Computed values

crystal	symmetry	theory	result
SrAgAs	P63/mmc	r²SCAN+rVV10	magnetic moment 0.0 μ_B/atom
BeGeN2	I-42d	r2SCAN	E_f -0.8 eV per atom